Task: estimate the DD-PBE0 on HSE06 geometries result for a N–vacancy defect pair (N_As–Va_Ga) in GaAs (charge -1, spin 1, about Cs symmetry, nucleus: As with 4 Ga at 2.45 to 2.49 Å, 4.09 Å from the atom with the most spin, mean of 2 alike).
Answer: arsenic-75 quadrupolar coupling constant C_Q 12.6 MHz and atomic spin population (Voronoi partitioning) 0.041 electrons